{"compound": "wurtzite AlN with 41.7% Er on the cation sublattice", "system": "stress-free, one quasi-random Al28Er20N48 cell", "method": "DFT-PBEsol", "longitudinal sound speed along c at open circuit [km/s]": 5.96}
{"compound": "reaction Ti(CH3CH(CH3)O)4(g) + 3/2 [AlCl3]2(g) + 5/2 H2(g) → Al3Ti(s) + 4 CH3C(CH3)O(g) + 9 HCl(g)", "method": "optB88-vdW//rev-vdW-DF2", "remark": "this method missed its lab check, putting depositions too far uphill", "electronic reaction energy [eV]": 17.63, "reaction free energy with each gas at 1 bar (200 °C) [eV]": 11.03, "reaction free energy with each gas at 1 bar (300 °C) [eV]": 9.81, "reaction free energy with each gas at 1 bar (400 °C) [eV]": 8.60}